Computed values

monoclinic TlHfSe2Cl in P2_1/m, #11 | DFT (r2SCAN) | unit-cell edge length a 8.765 Å | lattice constant b 3.836 Å | unit-cell parameter c 8.983 Å
monoclinic Sc6Se5 in C2/m, #12 | PET-OMat-S (machine-learned potential) | lowest zone-center optical phonon frequency (negative if imaginary) 62.97 cm-1
orthorhombic Y2AgSe(110) slab in Cmcm, #63, 3.9 Å thick layer | DFT (PBEsol) | workfunction 2.98 eV
orthorhombic PtPd2Ni5 in Pmm2, #25 | DFT (r2SCAN) | unit-cell edge length a 3.598 Å | lattice constant b 3.714 Å | unit-cell parameter c 7.419 Å